crystal, case, functional, remark, "built-in voltage (top electron barrier minus bottom, at zero displacement field) [V]"
a shorted capacitor of polar (Pca21) Hf0.5Zr0.5O2 (001) between W(110) electrodes, "8 cation planes thick, ordered alloy, bcc W strained to fit the film, abrupt single-domain model, polarization counted from cubic fluorite, with Hf in place of all the outermost cations at its top interface", RPBE on r2SCAN+rVV10 geometries, "not checked against measurements; such voltages were far off in lab checks, mostly with the wrong sign", -0.06
ferroelectric o-phase (Pca21) Hf0.5Zr0.5O2 (001) layer between two grounded Mo (110) contacts, "8 cation planes thick, ordered alloy, bcc Mo strained to fit the film, abrupt single-domain model, polarization counted from cubic fluorite, with Zn in place of all the outermost cations and 1 O removed for each outermost cation at its top interface", PBEsol on r2SCAN+rVV10 geometries, "not checked against measurements; such voltages were far off in lab checks, mostly with the wrong sign", 0.58
a shorted capacitor of polar (Pca21) HfO2 (111) between Ru(0001) electrodes, "6 cation planes thick, hcp Ru strained to fit the film, abrupt single-domain model, polarization counted from cubic fluorite, with 1/2 H added for each outermost cation at its top interface", RPBE on r2SCAN+rVV10 geometries, "not checked against measurements; such voltages were far off in lab checks, mostly with the wrong sign", 0.03
wurtzite-phase Al0.67Sc0.33N(0001) layer between two molybdenum (110) contacts held at the same potential, "8 cation planes thick, ordered alloy with zigzag chains of the rarer cation, bcc Mo strained to fit the film, single domain, with Y in place of all the outermost cations at its top interface", r2SCAN+rVV10, "not checked against measurements; an interface reacted; carriers spilled into the film in r2SCAN+rVV10, so barriers and fields reflect a pinned band edge, not the interface; such voltages were far off in lab checks, mostly with the wrong sign", -0.59